| compound | symmetry | case | method | remark | result |
|---|---|---|---|---|---|
| a-Si:H with 10 at.% H (H$_{12}$Si$_{108}$ model) | - | reaction Si-Si + HCl → Si-Cl + H-Si of one molecule with one Si-Si bond, at one typical 2.29 Å bond, attacked Si bonded to 1 H and 3 Si, leaving Si bonded to 4 Si at 103°, 113° and 123° to the bond | PBE0-D3(BJ) on r2SCAN+rVV10 geometries | barely checked against measurements; a learned potential made the glass; some cells of the glass have a lower form; probably about 0.2 eV too low, to judge by coupled cluster on molecules; the attacked bond doesn't fully break | transition-state energy (relative to the free gas and the empty glass) 0.92 eV |
| silanol-terminated SiO$_{2}$ (α-cristobalite, (101) face) with 4.9 single ≡Si–OH sites per nm² | - | Sb atom (in C6H18ClGaSbSi2; bonded to Ga and 2 Si) of the adsorbed product of the step O-GaCl2* + Sb(SiMe3)3 → O-GaCl(Sb(SiMe3)2)* + SiMe3Cl (earlier: GaCl3 monomer binds at O-H and loses Cl as HCl), areal coverage of 0.61 per square nanometer | PBEsol ΔSCF on r2SCAN+rVV10 geometries | not checked against measurements; the product may have lower forms; less sure, as electrons probably drifted into a level that the hole pulls down | core-level Sb 3d5/2 binding-energy shift (relative to Sb bonded to 3 Si in gaseous Sb(SiMe3)3) 0.39 eV |
| bare Si0.5Ge0.5(100), with buckled dimers (p(2×2)) | - | etch step (*Ge)2(*SiCl)GeCl → (*Ge)2GeCl2 + *Si (Cl moving from its neighbour; once the site has reacted with 1 Cl2), 1.22 nm² cell | rev-vdW-DF2//r2SCAN+rVV10 | not checked against measurements; one random arrangement of the alloy; other bonds change too; the product isn't quite the equation's | reaction energy 0.28 eV |
| IGZO | P2/m | W dopant on an In site neighboring an In vacancy, Ga and Zn ordered in rows, charge +1, spin 1/2, on the In site with 6 O at a mean 2.19 Å and the In site with 6 O at a mean 2.19 Å, about C1 symmetry, nucleus: In with 6 O at 2.07 to 2.47 Å, 4.05 Å from the atom with the most spin | HSE06 | the isotropic part lacks core polarization | isotropic ¹¹⁵In hyperfine coupling a -4.03 MHz; axial ¹¹⁵In hyperfine coupling b (A∥ = a + 2b) 0.22 MHz |